DFT results

Task: estimate the r2SCAN+D3(BJ)-ATM result for Na at the Ca position in AuPdCa2 [P4/mmm] (1/16 substitution).
Answer: D(E) averaged from about 0.4 eV below to about 0.4 eV above EF 0.399 states/eV per atom